beta-GaN, (110) surface plane, 6.4 Å thick film | HSE06@PBE | computed energy gap 2.82 eV; vs experiment: bulk GaN (zincblende, F-43m): band gap 3.23 eV (298 K)